DFT results

Ni(Me-amd)2 adsorbed on Ni/Si-terminated NiSi(111), Me-amd: N,N'-dimethylacetamidinate by rev-vdW-DF2 => shortest interfacial Ni–Si bond, adsorbate Ni to surface Si 2.18 Å, shortest interfacial N–Si bond, adsorbate N to surface Si 1.81 Å, maximum Ni-N bond length within the adsorbate 1.99 Å, maximum C-N bond length within the adsorbate 1.48 Å, internal C-C bond length of the adsorbate 1.51 Å